Simulation summary

Hg2PBr in R3m, No. 160 was studied in PBE+D3(BJ), where its DOS within ~0.2 eV of EF equals 0.129 states/eV per atom.
Within DFT-PBEsol, a (010)-oriented V2SbTeS surface in P2_1/m, No. 11 (9.9 Å film) is found to have a DOS within ~0.2 eV of EF of 0.696 states/eV per atom.
a (001)-oriented platinum digermanide surface in Pnnm, No. 58 (7.3 Å film) was studied in DFT (LDA) (remark: doubtful), where its DOS within ~0.2 eV of EF equals 0.488 states/eV per atom.
Within vdW-DF-cx, a freestanding sheet of GeSSe in P2_1/m, No. 11 (3 layers) is found to have a DOS within ~0.2 eV of EF of 0.108 states/eV per atom.
The (100) surface of RbNiFeAs2 in I-4m2 (7.6 Å film) was studied in DFT (LDA) (remark: doubtful), where its DOS within ~0.2 eV of EF equals 0.626 states/eV per atom.
a (110)-oriented Hf3AlN surface in Cmcm, No. 63 (12.6 Å film) was studied in RPBE, where its DOS within ~0.2 eV of EF equals 0.714 states/eV per atom.
MgAl2 in Cmmm, No. 65 was studied in DFT (LDA), where its DOS within ~0.2 eV of EF equals 0.395 states/eV per atom.
tetragonal tin(II) oxide was studied in PBE+D3(BJ), where its DOS within ~0.2 eV of EF equals 0.034 states/eV per atom.
The (100) surface of D022 VAl3 in I4/mmm (3.7 Å film) was studied in DFT-r2SCAN, where its DOS within ~0.2 eV of EF equals 0.599 states/eV per atom, its spin polarization ratio near the Fermi energy equals -4.69 % and its highest spin moment of any atom equals 1.810 μB.
a (100)-oriented TiNbO4 surface in Cmmm, No. 65 (9.9 Å film) was studied in DFT-PBEsol, where its DOS within ~0.2 eV of EF equals 0.437 states/eV per atom.
a (001)-oriented Zr2TiN3 surface in I4/mmm, No. 139 (6.8 Å film) was studied in DFT-PBEsol, where its DOS within ~0.2 eV of EF equals 0.412 states/eV per atom.
a (111)-oriented α-elemental tantalum surface (13.3 Å film) was studied in DFT (LDA), where its DOS within ~0.2 eV of EF equals 1.295 states/eV per atom.
Within DFT-PBEsol, the (001) surface of rock-salt ZrN in Fm-3m (11.4 Å film) is found to have a DOS within ~0.2 eV of EF of 0.344 states/eV per atom.
a (11-20)-oriented hcp platinum surface (8.3 Å film) was studied in revPBE, where its DOS within ~0.2 eV of EF equals 2.140 states/eV per atom.
A film with its surfaces parallel to the (10-10) planes of metallic silver (about 7 Å thick, with Au for the outermost Ag) was studied in DFT-PBE (remark: doubtful), where its DOS within ~0.2 eV of EF equals 0.263 states/eV per atom.
Within optB88-vdW, a film with its surfaces parallel to the (110) planes of tantalum(IV) carbide (about 8 Å thick, with Nb for the outermost Ta) is found to have a DOS within ~0.2 eV of EF of 0.358 states/eV per atom.
GeSb2Te4 in R-3m was studied in DFT (LDA) (remark: doubtful), where its DOS within ~0.2 eV of EF equals 0.341 states/eV per atom.
a (010)-oriented TiCuAl4 surface in Amm2, No. 38 (3.9 Å film) was studied in DFT-PBE, where its DOS within ~0.2 eV of EF equals 0.740 states/eV per atom.
Zr2SiGe in P21/m was studied in DFT-PBEsol, where its DOS within ~0.2 eV of EF equals 0.260 states/eV per atom.
a (001)-oriented LaMnSi2 surface in Cmcm, No. 63 (8.1 Å film) was studied in DFT-PBE, where its DOS within ~0.2 eV of EF equals 0.644 states/eV per atom, its spin polarization ratio near the Fermi energy equals -13.28 % and its highest spin moment of any atom equals 2.946 μB.
Within DFT-r2SCAN, a (100)-oriented MnP-type palladium monosilicide surface in Pnma, No. 62 (11.2 Å film) is found to have a DOS within ~0.2 eV of EF of 0.397 states/eV per atom.
TaWC in P3m1, No. 156 was studied in DFT-PBEsol, where its DOS within ~0.2 eV of EF equals 0.323 states/eV per atom and its mean magnitude of the group velocity on the Fermi surface equals 6.796 10⁵ m/s.
Within DFT-PBE, a (110)-oriented MnCo2Pd surface in P4mm, No. 99 (3.9 Å film) is found to have a DOS within ~0.2 eV of EF of 1.169 states/eV per atom, a spin polarization ratio near the Fermi energy of -65.85 % and a highest spin moment of any atom of 3.825 μB.
Within DFT-PBEsol, a (010)-oriented TiNbSi2 surface in Cmmm, No. 65 (6.7 Å film) is found to have a DOS within ~0.2 eV of EF of 0.819 states/eV per atom.
Within DFT-PBE, a (100)-oriented YScPb surface in I4/mmm, No. 139 (6.7 Å film) is found to have a DOS within ~0.2 eV of EF of 1.550 states/eV per atom.
Within PW91, LaB6 in Pm-3m is found to have a DOS within ~0.2 eV of EF of 0.131 states/eV per atom.
The (111) surface of bcc Fe in Im-3m (4.8 Å film) was studied in DFT-PBEsol, where its DOS within ~0.2 eV of EF equals 1.383 states/eV per atom, its spin polarization ratio near the Fermi energy equals -12.80 % and its highest spin moment of any atom equals 2.795 μB.
Within DFT-r2SCAN, the (010) surface of W3MoSi8 in Immm (7.9 Å film) is found to have a DOS within ~0.2 eV of EF of 0.504 states/eV per atom.
HfNbN2 in C2/m, No. 12 was studied in DFT-r2SCAN, where its DOS within ~0.2 eV of EF equals 0.326 states/eV per atom.
WMoSi4 in C2/m, No. 12 was studied in WC, where its DOS within ~0.2 eV of EF equals 0.090 states/eV per atom.
Within r2SCAN+D3(BJ), Li2AuAlAs2 in R3m is found to have a DOS within ~0.2 eV of EF of 0.064 states/eV per atom.
Within DFT-r2SCAN, the (100) surface of MoNi3 in Pmmn (8.5 Å film) is found to have a DOS within ~0.2 eV of EF of 0.877 states/eV per atom.